First-principles data

According to HSE06 on r2SCAN geometries, a Zn atom (neighbours O at 1.94, 1.95, 2.05 and 2.39 Å; H at 1.67 Å; nearest metal Zn at 2.93 Å; 1.67 Å from the defect) at interstitial H (charge -1; as H on metal; nearest metals Zn at 1.7 Å, Ga at 2.0 Å, In at 2.2 Å, In at 2.3 Å and Zn at 2.9 Å) in amorphous In-Ga-Zn oxide (In:Ga:Zn = 2:3:1) (remark: such values missed their lab check; a learned potential made the glass; usually not the lowest form at this charge; the sign means little, as η is near 1) has a ⁶⁷Zn C_Q of 15.0 MHz and an electric-field-gradient (EFG) asymmetry η of 0.95.
According to LAK on r2SCAN geometries, an O atom (bonded to 2 In and 2 Ga; 2.92 Å from the defect) at interstitial H (charge -1; as H on metal; nearest metals Ga at 1.6 Å, In at 2.5 Å, Ga at 2.7 Å, Ga at 2.8 Å and In at 3.5 Å) in In-Ga-O in the amorphous phase (In:Ga at. ratio 1:2) (remark: such values missed their lab check; a learned potential made the glass; usually not the lowest form at this charge; includes a lasting rearrangement of the glass) has an electric quadrupole coupling constant C_Q of the O-17 nucleus of 3.57 MHz.
According to RPBE, the V_Se–O_Se center in 2H-WSe2 (2H polytype, at the measured lattice, charge -1, Cs but nearly C3v symmetry, local vibrational mode: the highest of 3) has a harmonic frequency of 545 cm⁻¹.
At the PBEsol ΔSCF on r2SCAN+rVV10 geometries level, an O atom (in C4H10GaO3; bonded to H and O; donating an H bond to O) of the adsorbed product of the step O-GaEt2* + O3 → O-GaEt(CH2CH2-OOOH)* (earlier: GaEt3 binds at O-H and loses Et as C2H6) on hydroxylated β-Ga2O3(010) (5.8 terminal OH/nm², 5.8 bridging OH/nm²) (adsorption density 0.73 nm⁻²) (remark: not checked against measurements; the product may have lower forms; less sure, as electrons probably drifted into a level that the hole pulls down) shows an O 1s binding energy shift relative to O bonded to O in gas-phase O3 of -3.47 eV.
At the r2SCAN level, an O atom (bonded to 4 In; to 3 In without the defect; 2.71 Å from the defect) at an O vacancy holding one H (charge +1; as H on metal; the missing O was bonded to 4 In; nearest metals In at 2.0 Å, In at 2.4 Å, In at 2.4 Å, In at 2.9 Å and In at 3.4 Å) in In-Zn-O in the amorphous phase (In:Zn at. ratio 5:1) (remark: not checked against measurements; a learned potential made the glass; without the cell's charged background, about 0.2 eV higher per unit of positive charge; with the core hole its sign may differ) shows an O 1s binding energy shift without final-state effects, relative to the O average in the defect-free film of 0.08 eV and a ΔEB(O 1s, initial state) with respect to the same site in the defect-free cell of 0.28 eV.
According to PBEsol on HSE06 geometries, the Fe_Ga–B_Ga center in wurtzite GaN (charge -1, spin 2, about C1 symmetry, nucleus: Fe with 4 N at 2.04 to 2.08 Å, part of the defect and with the most spin) has a spin density integrated over the atom's Voronoi cell of 3.422 electrons.
At the r2SCAN on r2SCAN+rVV10 geometries level, an N atom (in C4H12N2Sb; bonded to 2 C and Sb; one of 2 alike) of the adsorbed product of the step N-H* + Sb(NMe2)3 → N-Sb(NMe2)2* + HNMe2 on β-Si3N4(0001) (6.0 NH2/nm², 6.0 NH/nm²) (adsorption density 0.67 nm⁻²) (remark: the product may have lower forms) shows a ground-state q_Bader(N) of -1.25 e.
According to r2SCAN+rVV10, one Se atom on free-standing monolayer 1H-MoS2 with O in place of one S of the upper face (remark: bonds of the sheet break open; new bonds form within the sheet; the atom probably desorbs more easily than it passes) has a zero-point correction to the barrier to pass through the sheet from where it lands (from above) of 0.00 eV.
At the rev-vdW-DF2//r2SCAN+rVV10 level, the reaction In-O-H* + InMe3 → In-O-InMe2* + CH4 (next cycle's ligand exchange; following O-H* + InMe3 → O-InMe2* + CH4 and then O-InMe2* + H2O → O-InMe(OH)* + CH4 and then O-InMe(OH)* + H2O → O-In(OH)2* + CH4; the grafted In is bonded to one O and one OH of the surface) on low-cristobalite SiO2(101) carrying 4.9 single (Q³) SiOH groups per 100 Å² (cell area 1.63 nm²) (remark: r2SCAN+rVV10 missed its lab check on barriers; other bonds change too; the reference surface relaxed to a lower form; the starting fragment isn't quite the equation's) shows a reverse barrier from the adsorbed products of 1.95 eV.
According to r2SCAN on HSE06 geometries, the Y_Zr–C_O center in ordered Hf0.5Zr0.5O2 [No. 7] (polar orthorhombic phase, Hf and Zr in alternate (001) planes, charge +2, spin 1/2, on the O site with 2 Hf and 2 Zr at a mean 2.19 Å, about C1 symmetry, nucleus: C with 2 O at 1.38 to 1.39 Å, 1 Hf at 2.26 Å and 2 Zr at 2.34 to 2.75 Å, part of the defect and with the most spin) (remark: in a test radical the isotropic part was over 25% off the all-electron value) has a carbon-13 contact hyperfine coupling of 126 MHz and a ¹³C anisotropic hyperfine parameter b (A∥ = a + 2b) of 65.6 MHz.
At the HSE06 on r2SCAN geometries level, an O atom (bonded to 4 In; 3.64 Å from the defect) at an O vacancy (charge 0; the missing O was bonded to 4 In; nearest metals In at 1.9 Å, In at 2.1 Å, In at 2.3 Å, In at 2.8 Å and In at 3.9 Å) in a-In2O3 (remark: such values missed their lab check; a learned potential made the glass; the structure isn't a minimum in HSE06; it may ionize in a larger cell) shows an electric quadrupole coupling constant C_Q of the O-17 nucleus of 2.28 MHz.
According to HSE06+D3(BJ), a regular bond between Al and O near the interface of amorphous Al2O3 on monolayer WSe2 (1.8 Å into the amorphous Al2O3 from interface 1, total charge 0, reaction: among the atoms of Al-O + H2, a step that breaks Al-O and H-H and forms Al-H, Al-O and O-H) (remark: one path at one site in one model; a more direct path may be much lower; an end point may not be fully relaxed; not checked against measurements) has a forward activation energy of 1.31 eV.